formula & space group & method & volume [Å³ per atom] \\
\hline
Pd$_5$Sn$_8$ & Pm-3m & r2SCAN & 21.5 \\
TaWB$_2$ & C2/m & r2SCAN & 10.8 \\
RbLiSc$_2$O$_4$ & P6$_3$/mmc & HSE06 & 12.3 \\
Ti$_3$CuAu$_2$ & P4/nmm & r2SCAN & 15.9 \\
Rb$_3$GdSc$_2$O$_6$ & C2/m & HSE06 & 15.6 \\
NH4Cd2ClF4 & Pnma & r2SCAN+rVV10 & 11.3 \\
Zn$_{19}$Sn(CN$_2$)$_{20}$ & P1 & r2SCAN & 13.2 \\
Cs$_2$La$_3$Ga$_5$Si$_4$ & C2/m & r2SCAN+rVV10 & 32.2 \\
NbTeSeI$_2$ & P-1 & r2SCAN+D4 & 32.0 \\
MgZrN$_2$ & I4$_1$/amd & r2SCAN & 11.4 \\
KY$_2$Th$_6$Al$_{14}$Te$_2$ & R-3m & r2SCAN & 25.2 \\
NaDyPd$_6$O$_8$ & Pm-3 & r2SCAN & 11.9 \\
NaSr$_5$Ca$_2$MnMo$_7$O$_{32}$ & P2 & r2SCAN+rVV10 & 13.8 \\
KSrTiTaN$_4$ & P4/nmm & r2SCAN & 15.8 \\
Li$_2$SiTeSe$_2$ & Cmc2$_1$ & r2SCAN+rVV10 & 24.8 \\
BaSnSi5N8 & Pmn21 & HSE06 & 12.4 \\
HgSiS$_3$ & Pnma & r2SCAN & 24.8 \\
ScPb$_2$ & P6$_2$22 & HSE06 & 26.0 \\
CaScHfN$_3$ & P3$_1$12 & r2SCAN & 12.4 \\
Zn$_5$Ge$_4$Ta$_2$O$_{18}$ & R-3 & r2SCANh & 10.3 \\
Zr$_2$InCSb & P3m1 & r2SCAN & 22.0 \\
Ir2CuB & P-6m2 & r2SCAN & 11.9 \\
NbNi$_4$IrCuTe$_2$ & C2/m & r2SCAN & 15.7 \\
Ba$_2$PdH$_4$ & P2$_1$/m & r2SCAN+rVV10 & 17.3 \\